Computed values

According to r2SCAN ΔSCF on r2SCAN+rVV10 geometries, a surface O atom (bonded to Si, and to Ru of the adsorbate; accepting an H bond from O; 0.5 Å below the adsorbate-free surface's top heavy atom) beside the adsorbed product of the step O-Ru(EtCp)* + O3 → O-Ru(EtCpO3)* (earlier: Ru(EtCp)(dmpd) binds at O-H and loses dmpd as Hdmpd; dmpd = 2,4-dimethylpentadienyl) on α-cristobalite SiO<sub>2</sub>(101) slab with single (Q3) silanols at a coverage of 4.9 nm⁻² (adsorbed at an areal density of 0.61/nm²) (remark: its lab check passed, but had no case like this; the product may have lower forms) has an O 1s core ionization energy (relative to the vacuum level of the surface with no adsorbate, calibrated using one experimental peak) of 536.11 eV, an E<sub>B</sub>(O 1s) − E<sub>B</sub>(substrate O 1s) of -1.86 eV, a ΔBE_initial(O 1s) vs. substrate peak of -0.85 eV and a final-state relaxation term in BE(O 1s) − BE(substrate O 1s) of -1.01 eV.